Calculated properties

1. Ge(111), with one H on each top Ge atom, etch step F2(g) → F (on a further Ge) + F (on a further Ge), with the surface's Ge-H parted, and Ge-H and H-F formed (the first reaction of F2 near the Ge-Ge back bond of (*Ge)GeF3; once the site has reacted with 2 HF), 1.25 nm² cell: RPBE//r2SCAN+rVV10 (remark: not checked against measurements) E_ads = E(surface + reactant) − E(surface) − E(reactant) 0.02 eV, product energy relative to the separated reactants -4.23 eV
2. α-cristobalite SiO2(101) with 2.4 OSiMe3 and 2.4 OH per nm², reaction O-H* + ZnEt2 → O-ZnEt* + C2H6 (first ligand exchange), lateral cell size 1.63 nm²: HSE06-D3(BJ)//r2SCAN+rVV10 with a CCSD(T) cluster correction (remark: not checked against measurements) E(pre-reaction complex) − E(surface) − E(gas-phase reactant) -0.74 eV, overall reaction energy ΔE (isolated reactants → isolated products) -1.44 eV, reaction energy from isolated reactants to adsorbed products (before desorption) -1.70 eV, ΔE for desorption of the volatile product 0.26 eV
3. Si(100)-(2×1), with one H on each dimer atom, reaction Si-H* + Al(acac)3 → Si-Al(acac)2* + Hacac (ligand exchange on a hydrogen-ended surface), 1.18 nm² cell: rev-vdW-DF2//r2SCAN+rVV10 (remark: not checked against measurements) E(pre-reaction complex) − E(surface) − E(gas-phase reactant) -0.69 eV, overall reaction energy ΔE (isolated reactants → isolated products) 1.13 eV, reaction energy from isolated reactants to adsorbed products (before desorption) 1.37 eV